First-principles data

compound, system, method, remark, result
amorphous GaZnO_x (Ga/Zn = 1/1), "O atom (bonded to 1 Ga and 2 Zn; 2.72 Å from the defect) at interstitial H (charge +1; as a hydroxyl; nearest metals Zn at 2.5 Å, Ga at 2.5 Å, Ga at 2.5 Å, Ga at 2.6 Å and Zn at 2.8 Å)", r2SCAN meta-GGA, such values missed their lab check; a learned potential made the glass; includes a lasting rearrangement of the glass, ¹⁷O quadrupolar coupling constant C_Q 3.79 MHz; asymmetry parameter η of the electric field gradient tensor 0.42
pristine monoclinic ZrO₂(1̄11), "reaction Zr(OCH3)3* + CH3OH(g) → Zr(OCH3)4* + H* (on O) at a top Zr atom (originally bonded to 6 O), 1.33 nm² surface cell", RPBE//r²SCAN+rVV10, not checked against measurements; a state may be metastable, ligand uptake energy (negative = exothermic) 0.12 eV